{"formula": "substrate-free ultrathin HfO2 film (polar orthorhombic Pmn21 parent phase, (011) orientation, 5 cation layers)", "case": "indexed on a 3.4 × 5.1 × 3.8 Å cell, with 2 H2O taken up on each face per 43 Å² cell, faces named by its polarization as cut", "xc": "r2SCAN+rVV10", "remark": "not checked against measurements; the film left that phase as it relaxed, and what it became depends on the search", "slab energy in excess of the bulk crystal and free H2O at 0 K, divided by the total area of both surfaces [J/m2]": 0.050, "energy above the monoclinic bulk (space group P21/c), with H2O referenced to the free molecule at 0 K [meV per cation]": 123.5}
{"formula": "unsupported (110) nanosheet comprising 8 cationic layers of c-ZrO2 (Fm-3m)", "case": "pristine surface", "xc": "one-shot HSE06 on r2SCAN+rVV10 orbitals and geometries", "remark": "not checked against measurements; the film left that phase as it relaxed, and what it became depends on the search", "surface excess energy per unit area relative to the parent crystal, averaged over both sides [J/m2]": 1.172, "energy with respect to the bulk monoclinic (P21/c) phase [meV per cation]": 508.0}
{"formula": "free-standing (001) slab of tetragonal (P42/nmc) Hf0.5Zr0.5O2 with 8 cation layers", "case": "indexed on a 3.6 × 3.6 × 5.2 Å cell, Hf and Zr in alternate planes, in-plane lattice relaxed, with areas as cut, bare", "xc": "HSE06 on r2SCAN+rVV10 geometries", "remark": "not checked against measurements; the film left that phase as it relaxed, and what it became depends on the search", "surface excess energy per unit area relative to the parent crystal, averaged over both sides [J/m2]": 0.808, "energy with respect to the bulk monoclinic (P21/c) phase [meV per cation]": 285.9, "absolute electrostatic potential energy difference between the vacuum regions on either side of the slab [eV]": 0.01}